First-principles data

revPBE gives the zirconium tantalum silicide ZrTaSi₂ (space group #47) a D(E) averaged from about 0.2 eV below to about 0.2 eV above EF of 0.495 states/eV per atom and an avg. Fermi velocity vF of 5.829 10⁵ m/s.
PBE predicts that the Sr-Mg compound SrMg₃ (space group #194) (+2.25% (0001) biaxial strain, out-of-plane dimension fixed) has a D(E) averaged from about 0.2 eV below to about 0.2 eV above EF of 0.708 states/eV per atom and a mean in-plane normal stress in the tension-positive convention of 1.000 GPa.
r2SCAN gives WC-type NbN a D(E) averaged from about 0.2 eV below to about 0.2 eV above EF of 0.087 states/eV per atom.
LDA (VWN) gives a sheet of HfSnTe4 (remark: doubtful) a D(E) averaged from about 0.2 eV below to about 0.2 eV above EF of 0.346 states/eV per atom.